Simulation summary

transition-state theory on r2SCAN+rVV10 run on bare TiN(100), reaction [C2H5S]* + MoCl5 → Cl* + [C2H5S]MoCl4* at a full inhibitor layer of ethanethiol (bound by EtSH → C2H5S* + ½ H2; 5.0 per nm²), 1.78 nm² cell, gas at 10 Pa (remark: not checked against measurements; from a constrained structure, not a true saddle; its electronic state is in doubt; no saddle was found; the adsorbed precursor is ionized, so this holds only at about one per cell; with estimated vibrations) finished: log10 of forward reaction events per site per second at 400 °C, disregarding the reverse reaction = 4.1
transition-state theory on optB88-vdW//r2SCAN+rVV10 run on non-crystalline HfO2 with 6.7 surface OH groups per square nanometer, reaction [CHO2]* + HfCl4 → Cl* + [CHO2]HfCl3* at a full inhibitor layer of HCOOH (bound by HCOOH + OH* → CHO2* + H2O; 6.7 per nm²), 1.19 nm² supercell, gas pressure 10 Pa (remark: not checked against measurements; from a constrained structure, not a true saddle; no saddle was found; one patch of a glass that a learned potential made; with estimated vibrations) finished: log10 of forward reaction events per site per second at 250 °C, disregarding the reverse reaction = 4.0